LiTlO2 (lithium thallium oxide) in P3m1, No. 156
functional: DFT (PBEsol)
remark: without LO-TO splitting
ω_max(Γ): 547 cm^-1

RbKCd2Sb2 (rubidium potassium cadmium antimonide) in P-3m1, No. 164
functional: BEEF-vdW
remark: without LO-TO splitting
ω_max(Γ): 143 cm^-1

AsSb3Se3Te3 in Pm, No. 6
functional: DFT-LDA
remark: without LO-TO splitting
ω_max(Γ): 197 cm^-1

In3GaP3As in Pm, -2.25% biaxial strain in the (001) plane
functional: r2SCAN meta-GGA
remark: without LO-TO splitting
ω_max(Γ): 357 cm^-1